Computed values

Calculations on gamma-TiCu (P4/nmm) (at T = 300 K) with r²SCAN (remark: metallic, and in good metals electrons carry most of the heat; the lattice part leaves out scattering by electrons, so may be too high) yield an electronic heat conductivity λ$_{e}$ at 300 K by the Wiedemann–Franz–Lorenz law of 39 W m-1 K-1, a lattice contribution to the thermal conductivity parallel to a of 11 W m-1 K-1, a lattice contribution to the b-axis thermal conductivity of 11 W m-1 K-1 and a lattice part of the thermal conductivity along c of 11 W m-1 K-1.
Calculations on Nb$_{5}$N$_{6}$ (P6$_{3}$/mcm) (at T = 300 K) with r²SCAN (remark: metallic, and in good metals electrons carry most of the heat; the lattice part leaves out scattering by electrons, so may be too high) yield an electronic heat conductivity λ$_{e}$ at 300 K by the Wiedemann–Franz–Lorenz law of 4.7 W m-1 K-1, a phononic part of the thermal conductivity of 13 W m-1 K-1, an isotopically pure lattice thermal conductivity of 13 W m-1 K-1, a lattice thermal conductivity of a polycrystal with 100 nm grains of 8.6 W m-1 K-1, a thermal diffusivity of the lattice of 4.8 mm²/s, an isochoric heat capacity Cv of 2.73 MJ/(m³ K) and an anharmonic linewidth/frequency (heat-capacity-weighted, %) of 0.65.
With r²SCAN, we obtain for L10 MnIr (P4/mmm) (at 300 K) (remark: metallic, and in good metals electrons carry most of the heat; the lattice part leaves out scattering by electrons, so may be too high) a PBEsol Wiedemann-Franz electronic thermal conductivity κ$_{el}$ at 300 K of 78 W m-1 K-1, a lattice contribution to the thermal conductivity parallel to a of 19 W m-1 K-1, a lattice contribution to the b-axis thermal conductivity of 19 W m-1 K-1 and a lattice part of the thermal conductivity along c of 15 W m-1 K-1.
Calculations on tetragonal Mo$_{5}$Si$_{3}$ (I4/mcm) (at T = 300 K) with r²SCAN (remark: metallic, and in good metals electrons carry most of the heat; the lattice part leaves out scattering by electrons, so may be too high) yield an electronic heat conductivity λ$_{e}$ at 300 K by the Wiedemann–Franz–Lorenz law of 17 W m-1 K-1, a lattice contribution to the thermal conductivity parallel to a of 14 W m-1 K-1, a lattice contribution to the b-axis thermal conductivity of 14 W m-1 K-1 and a lattice part of the thermal conductivity along c of 17 W m-1 K-1. In experiments on it, the thermal conductivity is 21.771 W/(m K) (293 K) and the thermal conductivity is 21.8 W/(m K) (293 K, 14.2% bound Si).
With r²SCAN, we obtain for tetragonal Nb$_{3}$Si (at T = 300 K) (remark: metallic, and in good metals electrons carry most of the heat; the lattice part leaves out scattering by electrons, so may be too high) a PBEsol Wiedemann-Franz electronic thermal conductivity κ$_{el}$ at 300 K of 6.6 W m-1 K-1, a phononic part of the thermal conductivity of 10 W m-1 K-1, an isotopically pure lattice thermal conductivity of 10 W m-1 K-1, a lattice thermal conductivity of a polycrystal with 100 nm grains of 5.8 W m-1 K-1, a thermal diffusivity of the lattice of 4.8 mm²/s, an isochoric heat capacity Cv of 2.19 MJ/(m³ K) and an anharmonic linewidth/frequency (heat-capacity-weighted, %) of 0.48.
With r²SCAN, we obtain for TaN (P$\bar{6}$2m) (at T = 300 K) (remark: metallic, and in good metals electrons carry most of the heat; the lattice part leaves out scattering by electrons, so may be too high) an electronic heat conductivity λ$_{e}$ at 300 K by the Wiedemann–Franz–Lorenz law of 64 W m-1 K-1, a phononic part of the thermal conductivity of 200 W m-1 K-1, an isotopically pure lattice thermal conductivity of 200 W m-1 K-1, a lattice thermal conductivity of a polycrystal with 100 nm grains of 49 W m-1 K-1, a thermal diffusivity of the lattice of 77 mm²/s, an isochoric heat capacity Cv of 2.63 MJ/(m³ K) and an anharmonic linewidth/frequency (heat-capacity-weighted, %) of 0.13. In the lab, it shows a thermal conductivity of 8.31 W/(m K) (ε, hexagonal).
With r²SCAN, we obtain for tetragonal Nb$_{5}$Ge$_{3}$ (at T = 300 K) (remark: metallic, and in good metals electrons carry most of the heat; the lattice part leaves out scattering by electrons, so may be too high) an electronic heat conductivity λ$_{e}$ at 300 K by the Wiedemann–Franz–Lorenz law of 21 W m-1 K-1, a lattice contribution to the thermal conductivity parallel to a of 9.4 W m-1 K-1, a lattice contribution to the b-axis thermal conductivity of 9.4 W m-1 K-1 and a lattice part of the thermal conductivity along c of 9.0 W m-1 K-1.
Calculations on Ta2Si (I4/mcm) (at 300 K) with r²SCAN (remark: metallic, and in good metals electrons carry most of the heat; the lattice part leaves out scattering by electrons, so may be too high) yield an electronic heat conductivity λ$_{e}$ at 300 K by the Wiedemann–Franz–Lorenz law of 21 W m-1 K-1, a phononic part of the thermal conductivity of 48 W m-1 K-1, an isotopically pure lattice thermal conductivity of 49 W m-1 K-1, a lattice thermal conductivity of a polycrystal with 100 nm grains of 21 W m-1 K-1, a thermal diffusivity of the lattice of 21 mm²/s, an isochoric heat capacity Cv of 2.31 MJ/(m³ K) and an anharmonic linewidth/frequency (heat-capacity-weighted, %) of 0.18.